First-principles data

compound	case	method	attractive force drawing W back to the surface after 16.19 fs [eV/Å]	attractive force drawing W back to the surface after 31.59 fs [eV/Å]	attractive force drawing W back to the surface after 49.19 fs [eV/Å]	attractive force drawing W back to the surface after 71.19 fs [eV/Å]	attractive force drawing W back to the surface after 95.39 fs [eV/Å]	attractive force drawing W back to the surface after 125.19 fs [eV/Å]
(110)-oriented tungsten with 1.2 × 10¹⁴ hydrogen atoms/cm² added to its bare surface	recoil ejection of W from the surface, W given 11.1 eV along the outward surface normal, 10 W-W and 1 W-H bonds to the rest of the surface, Δz = 1.10 Å below the highest atom, 0.85 nm² cell, 0 K, single run	r2SCAN molecular dynamics	3.54	3.05	3.81	3.47	2.66	1.95